Computed values

r2SCAN gives Sc4InGeC2 (space group P-6m2) a formation enthalpy of -0.76 eV atom⁻¹.